DFT results

VS2, sheet, in-plane uniaxial ε = +0.75%, ⊥ shortest lattice translation by SevenNet-0 (machine-learned potential) -> strain energy per atom 0.291 meV per atom, uniaxial stress (tension positive) 0.422 N/m
YBa2Cu3O7 in Pmmm, -1% uniaxial strain along [100] by PET-MAD-S 1.6 (machine-learned potential) -> strain energy per atom 0.745 meV per atom, σ (uniaxial, tension positive) -1.855 GPa